Simulation summary

HISS gives MgZn2S2Te in Imm2 a computed VBM–CBM gap of 2.4 eV.
GGA-PBEsol predicts that Ga2 N1 Sc6 in Fm-3m has a computed VBM–CBM gap of 0.0 eV.
HSE predicts that a thin film exposing the (001) face of Cu3 Ni1 (film thickness ca. 13 Å, Miller–Bravais indices {10-10} in the hexagonal parent, In substitution at the outermost Cu positions) has a computed VBM–CBM gap of 0.0 eV.
HSE06+D3 predicts that a two-dimensional structure of At2 Cd1 in P-3m1 (2 monolayers) has a computed VBM–CBM gap of 2.5 eV.
HSE predicts that Al5N3As2 in C2 has a computed VBM–CBM gap of 1.7 eV.
HSEsol+SOC gives the (0001) surface of TaSn2 in P6422 (12.3 Å film) a computed VBM–CBM gap of 0.0 eV.
HSE predicts that a (100)-oriented surface of Ag1 Cs3 F4 in Immm (10.1 Å thin film) has a computed VBM–CBM gap of 3.1 eV.
HSE gives the (100) surface of Ti2Ni2Sn in P42/mnm (10.1 Å film) a computed VBM–CBM gap of 0.0 eV.